Simulation summary

Task: estimate the LDA (VWN) result for W₄TaZr [P6₃mc] (remark: doubtful: it includes the strain energy of another functional's geometry).
Answer: energy of mixing from TaW2 and ZrW2 in the P63/mmc structure -5.761 meV/atom